Compound; Space group; System; Theory; Result
L12 Co3Ta; Pm-3m, #221; Ag substitutional on Co (Ag_Co), 1/24 substitution; DFT (r2SCAN); substitution energy E_sub 1.72 eV
NbTl2CsTe4; I-42m, #121; -; r²SCAN+D3(BJ); formation enthalpy -0.60 eV atom⁻¹